Task: estimate the scalar-relativistic LDA result for an isolated pair of neutral Sr and Pt atoms (lowest electronic state found, head-on collision, by centre-of-mass energy) (remark: not checked against measurements).
Answer: distance of closest approach at 300 eV 0.949 Å, distance of closest approach at 1000 eV 0.711 Å and distance of closest approach at 3000 eV 0.520 Å

Q: What does scalar-relativistic CCSD(T) give for a neutral Fe atom interacting with a neutral Cd atom in vacuum (lowest electronic state found, head-on collision, vs. center-of-mass energy) (remark: not checked against measurements; less sure, as one determinant describes the pair poorly)?
A: The distance of closest approach at 30 eV is 1.390 Å.

Task: estimate the scalar-relativistic MP2 result for an isolated pair of neutral Ti and Hf atoms (lowest electronic state found, head-on collision, by centre-of-mass energy) (remark: not checked against measurements; lacks spin-orbit coupling, which matters here; less sure, as one determinant describes the pair poorly; far from CCSD(T), as second order isn't enough).
Answer: distance of closest approach at 1 eV 1.642 Å

Q: What does scalar-relativistic Hartree-Fock give for a neutral N atom interacting with a neutral Fe atom in vacuum (lowest electronic state found, head-on collision, vs. center-of-mass energy) (remark: not checked against measurements)?
A: The distance of closest approach at 10 eV is 1.183 Å, the distance of closest approach at 30 eV is 0.932 Å, the distance of closest approach at 100 eV is 0.711 Å, the distance of closest approach at 300 eV is 0.540 Å, the distance of closest approach at 1000 eV is 0.3566 Å and the distance of closest approach at 3000 eV is 0.2213 Å.

Q: What does scalar-relativistic r2SCAN give for a neutral Sn atom interacting with a neutral Ir atom in vacuum (lowest electronic state found, head-on collision, vs. center-of-mass energy) (remark: not checked against measurements; lacks spin-orbit coupling, which matters here)?
A: The distance of closest approach at 1 eV is 1.899 Å, the distance of closest approach at 3 eV is 1.843 Å, the distance of closest approach at 10 eV is 1.705 Å, the distance of closest approach at 30 eV is 1.509 Å, the distance of closest approach at 100 eV is 1.250 Å and the distance of closest approach at 300 eV is 1.001 Å.

Task: estimate the scalar-relativistic r2SCAN result for a neutral Al atom interacting with a neutral Au atom in vacuum (lowest electronic state found, head-on collision, vs. center-of-mass energy) (remark: not checked against measurements).
Answer: distance of closest approach at 1000 eV 0.568 Å and distance of closest approach at 3000 eV 0.3952 Å

Q: What does scalar-relativistic r2SCAN give for a neutral Mg atom interacting with a neutral Si atom in vacuum (lowest electronic state found, head-on collision, vs. center-of-mass energy) (remark: not checked against measurements)?
A: The distance of closest approach at 1000 eV is 0.3659 Å and the distance of closest approach at 3000 eV is 0.225 Å.

Q: What does scalar-relativistic Hartree-Fock give for a neutral As atom interacting with a neutral Rb atom in vacuum (lowest electronic state found, head-on collision, vs. center-of-mass energy) (remark: not checked against measurements)?
A: The distance of closest approach at 1000 eV is 0.616 Å and the distance of closest approach at 3000 eV is 0.431 Å.